PBE0-D3(BJ)//ωB97X-D3(BJ) run on gas-phase ion-pair formation e⁻ + HfMe(OMe) → HfMe⁺ + OCH3⁻ + e⁻ (remark: not checked against measurements) finished: 0 K thermochemical threshold energy = 9.95 eV
B2GP-PLYP-D3(BJ)//ωB97X-D3(BJ) run on gas-phase ion-pair formation e⁻ + ZrEtCl2 → ZrCl2⁻ + C2H5⁺ + e⁻ (remark: not checked against measurements) finished: 0 K thermochemical threshold energy = 9.60 eV
B2GP-PLYP-D3(BJ)//ωB97X-D3(BJ) run on dissociative electron attachment to gas-phase SnCl2I2 yielding SnCl2I⁻ + I (remark: not checked against measurements) finished: 0 K thermochemical threshold energy = -1.64 eV
B2GP-PLYP-D3(BJ)//ωB97X-D3(BJ) run on dissociative electron attachment to gas-phase SbHCl yielding SbCl⁻ + H (remark: not checked against measurements) finished: 0 K thermochemical threshold energy = 0.96 eV
B2GP-PLYP-D3(BJ)//ωB97X-D3(BJ) run on gas-phase dissociative electron attachment e⁻ + Mg(OH)(OiPr) → Mg(OiPr) + OH⁻ (remark: not checked against measurements) finished: 0 K thermochemical threshold energy = 2.84 eV
B2GP-PLYP-D3(BJ)//ωB97X-D3(BJ) run on dissociative ionization of gaseous CoCl2(NH2) to CoCl2⁺ + NH2 + 2e⁻ by electron impact (remark: not checked against measurements; an electronic state is unsure) finished: 0 K thermochemical threshold energy = 11.63 eV
B2GP-PLYP-D3(BJ)//ωB97X-D3(BJ) run on gas-phase dissociative electron attachment e⁻ + GaMe2(Me-amd) → GaMe(Me-amd)⁻ + CH3, Me-amd: N,N'-dimethylacetamidinato (remark: not checked against measurements) finished: 0 K thermochemical threshold energy = 2.52 eV
ωB97M-V//ωB97X-D3(BJ) run on TiCl2I + Cl⁻ channel of DEA to gaseous TiCl3I (remark: not checked against measurements; unsure, as CCSD(T) disagrees) finished: 0 K thermochemical threshold energy = 0.02 eV
PBE0-D3(BJ)//ωB97X-D3(BJ) run on dissociative electron attachment to gas-phase YF2 yielding YF⁻ + F (remark: not checked against measurements) finished: 0 K thermochemical threshold energy = 5.92 eV
CCSD(T)//ωB97X-D3(BJ) run on dissociative electron attachment to gas-phase ZrCl(NH2) producing ZrCl⁻ and NH2 (remark: not checked against measurements; a ground state's spin is unsure) finished: 0 K thermochemical threshold energy = 3.29 eV
B2GP-PLYP-D3(BJ)//ωB97X-D3(BJ) run on gas-phase dissociative electron attachment e⁻ + SbH2(vinyl) → SbH(vinyl)⁻ + H (remark: not checked against measurements) finished: 0 K thermochemical threshold energy = 1.38 eV
ωB97M-V//ωB97X-D3(BJ) run on gas-phase dissociative ionization e⁻ + Ir(Me-amd)(C2H4)2 → Ir(Me-amd)(C2H4)⁺ + C2H4 + 2 e⁻, Me-amd: N,N'-dimethylacetamidinato (remark: not checked against measurements) finished: 0 K thermochemical threshold energy = 8.26 eV
CCSD(T)//ωB97X-D3(BJ) run on gas-phase electron–MnO2F collision process yielding the MnOF⁺ fragment ion, a neutral O atom and 2 free electrons (remark: not checked against measurements; some of this molecule's thresholds have a large triples correction; a ground state's spin is unsure; spin-contaminated) finished: 0 K thermochemical threshold energy = 14.51 eV
r2SCAN-D4//ωB97X-D3(BJ) run on gas-phase ion-pair formation e⁻ + TiCpMe3 → TiMe3⁺ + Cp⁻ + e⁻ (remark: not checked against measurements) finished: 0 K thermochemical threshold energy = 8.81 eV
r2SCAN-D4//ωB97X-D3(BJ) run on the gas-phase ion-pair formation e⁻ + SiFBrI2 → SiFI2⁺ + Br⁻ + e⁻ (remark: not checked against measurements) finished: 0 K thermochemical threshold energy = 8.04 eV
CCSD(T)//ωB97X-D3(BJ) run on gas-phase dissociative ionization e⁻ + PH(NMe2) → P(NMe2)⁺ + H + 2 e⁻ (remark: not checked against measurements) finished: 0 K thermochemical threshold energy = 9.95 eV